gaseous EtSH, name: ethanethiol by r2SCAN-D4//ωB97X-D3(BJ) => adiabatic ionization energy 9.00 eV